First-principles data

Calculations on neutral sulfur on the indium site (next to 1 In and 3 S) in ordered InSe0.5S0.5 (space group #187) (32-atom supercell at +0.8% (0001) epitaxial strain) with LDA (remark: doubtful) yield a total spin magnetic moment of the cell of 0.000 μB and a largest on-site spin moment of 0.000 μB.
Calculations on a nitrogen-on-oxygen substitution (next to 2 Sn) in barium zirconium tin oxide Ba2ZrSnO6 (space group #123) (x_N = 8.33%) with mBJ yield a total spin magnetic moment of the cell of 1 μB and a largest on-site spin moment of 0.679 μB.
With PBE+D3, we obtain for Sb substituting for Ge (site 1 of 5) in Si7Ge5N16 (space group P1) (1 in 5) a total spin magnetic moment of the cell of 1 μB and a largest on-site spin moment of 0.468 μB.
Calculations on a neutral N interstitial in GaAl3N4 (space group P3m1) (under +3% of biaxial strain in the (0001) plane, 32-atom cell) with PBEsol (remark: doubtful) yield a total spin magnetic moment of the cell of 1 μB.
Calculations on Sb substituting for Sn in CdSnF6 (space group R-3) (under +3% of biaxial strain in the (0001) plane, 1 in 4) with r2SCAN yield a total spin magnetic moment of the cell of 1 μB and a largest on-site spin moment of 0.163 μB.
Calculations on a neutral N vacancy (site 2 of 8) in SiGe5N8 (space group Pm) (28-atom cell) with PBE+D3(BJ) yield a total spin magnetic moment of the cell of 0.996 μB and a largest on-site spin moment of 0.254 μB.
With HSE06, we obtain for a nitrogen-on-sulfur substitution in zinc-blende ZnS (x_N = 25%) (remark: doubtful) a total spin magnetic moment of the cell of 0.111 μB and a largest on-site spin moment of 0.025 μB.
With PBEsol, we obtain for a neutral native bromine interstitial in PbFCl-type BaFBr (24-atom simulation cell) (remark: doubtful) a total spin magnetic moment of the cell of 0.333 μB and a largest on-site spin moment of 0.111 μB.